Calculated properties

LAK gives Fe2SiO4 [Pnma] an E_form of -2.09 eV/atom. As measured, it has a formation enthalpy of -1481.6 kJ/mol, or -2.1937 eV/atom (fayalite, 298.15 K).